compound & space group & case & functional & remark & result \\
\hline
monoclinic HfO2 & P21/c & Ba on Hf's site next to interstitial Cu, in its lowest form at each charge & r2SCAN & the supercell may bias an open shell's anisotropy; not checked against measurements & rate of change of formation energy with (001) in-plane biaxial tensile strain at charge 0 -496 meV/%; strain derivative of the defect formation energy under uniaxial tension along [100], charge state 0 -247 meV/% \\
product adduct of the vapor-phase abstraction step MoF₅ + SiCl₃ → MoF₄ + SiCl₃F & - & in the S = 1 spin state & r2SCAN-D4//ωB97X-D3(BJ) & not checked against measurements & ΔH(298 K) relative to separated reactants -237.2 kJ mol⁻¹ \\
RhF₄(ad) → RhF₃(ad) + F(ad) on Al/Rh-terminated RhAl(110) precovered with 7.9 × 10¹⁴ C atoms/cm² & - & 1.01 nm² surface supercell & harmonic transition-state theory on RPBE//rev-vdW-DF2 & the surface itself rearranges; the layer rearranges into a lower form than its reference; the layer has a lower arrangement that the search missed; counts from the reactant's rearranged layer; may include a further rebuilding of the surface; the layer is metastable; no saddle was found on the path; further bonds break past the saddle & log10 of the forward rate constant in s⁻¹ at 200 °C 13.0; log10 of the forward rate constant in s⁻¹ at 300 °C 13.1; log10 of the forward rate constant in s⁻¹ at 400 °C 13.1 \\
incoming H atom adsorbed on Ru(101̄5) with 5.9 Si per nm² already on the surface & - & 1.35 nm² surface supercell & optB88-vdW//rev-vdW-DF2 & the same calculation in rev-vdW-DF2 missed its lab check on clean surfaces & formation energy relative to H₂(g) -0.55 eV; adsorption energy relative to that on the clean surface (positive = destabilized) 0.06 eV \\
the transition state of the gas-phase abstraction Ti(CH3)Cl3 + SiH3 → Ti(CH3)Cl2 + SiH3Cl & - & doublet path & ωB97X-D3(BJ) & - & magnitude of ν_imag 62 cm^-1; length of the additional Ti-Si bond between the two reactants 2.75 Å; bond order (Mayer) of the additional Ti···Si bonding interaction between the reactants 0.48; Hirshfeld group charge Q of the atoms originating from the first reactant -0.10 e; spin density summed over the first reactant's atoms 0.55 \\
interstitial H in a non-crystalline In-Hf-Zn mixed oxide (In:Hf:Zn = 3:1:2 by moles of metal) & - & site-averaged & DD-PBE0 + transition-state theory with r2SCAN prefactors & a learned potential made the glass; not checked against measurements; in r2SCAN it would probably ionise first at some sites & common logarithm of the jump frequency in s⁻¹, lowest-barrier step from H on a metal to a hydroxyl group, charge -1, 100 °C -0.4; common logarithm of the jump frequency in s⁻¹, lowest-barrier step from H on a metal to a hydroxyl group, charge -1, 250 °C 3.4; common logarithm of the jump frequency in s⁻¹, lowest-barrier step from H on a metal to a hydroxyl group, charge -1, 400 °C 5.6 \\
a-InGaZnO (In:Ga:Zn = 1:2:1) & - & O atom (bonded to 1 In, 1 Ga and 1 Zn; 2.47 Å from the defect) at an O vacancy holding two H (charge 0; as two H on metals; the missing O was bonded to 2 Ga and 1 Zn; nearest metals Zn at 1.7 Å, Ga at 1.9 Å, Ga at 2.1 Å, Ga at 3.1 Å and Zn at 3.3 Å) & r2SCAN & not checked against measurements; a learned potential made the glass; with the core hole its sign may differ & initial-state O 1s core-level binding energy shift relative to the O average in the defect-free film 0.10 eV; initial-state O 1s core-level binding energy shift relative to the same atom in the defect-free structure 0.03 eV \\
MgSe₈Zn₇ & F4̄3m & beryllium incorporated on the magnesium sublattice, chemically ordered alloy, elemental reservoirs (Δμ_i = 0 for all species) & r2SCAN with HSE06 band edges & not checked against measurements & formation energy for E_F in the middle of the band gap 1.05 eV; most stable charge state with the Fermi level at midgap 0.00 e \\
AlGaSb₂ & P4̄m2 & zinc incorporated on the gallium sublattice, ordered phase of the alloy & DD-RSH-CAM & - & d_NN(Zn–Sb) at q = -1 2.64 Å; off-centre displacement of the Zn atom at charge -1 0.01 Å \\
AlSb & F4̄3m & Al recoil, PKA bonded to 4 Sb, 144-atom supercell, T = 0 K, recoil about 3° off [1̄1̄1̄] and 68° from the direction to a bonded neighbor, impact parameter 2.3 Å with the Sb atom 4.6 Å ahead, single trajectory at a PKA energy of 24.8 eV & r2SCAN molecular dynamics & may depend on the cell's size, as an interstitial ended nearer an image of its vacancy & final N_vac(Al) 1; final N_vac(Sb) 0.00; total number of atoms left in interstitial, off-lattice or antisite positions 1; number of same-species replacements 1; final displacement of the primary knock-on atom 2.7 Å \\
the gas-phase reaction BMe2(SiH3) → BMe2 + SiH3 & - & - & a collision-limit estimate on PBE0-D3(BJ) & not checked against measurements & upper bound on log10(k∞/s⁻¹) at 200 °C -18.8; upper bound on log10(k∞/s⁻¹) at 300 °C -12.3; upper bound on log10(k∞/s⁻¹) at 400 °C -7.8 \\
interstitial C at the Σ27 35.4° asymmetric GB (1 4̄ 1)/(1̄1 4̄ 5) in fcc Ir & - & site at rank 3 of 148 in descending stability according to a machine-learned interatomic potential, solute atoms per area 1.06 nm⁻² & r2SCAN & the solute changed the boundary's structure & minimum C–Ir separation 1.91 Å; Q_Bader of solute C -0.47 e; V_Vor of solute C 12.4 Å³ \\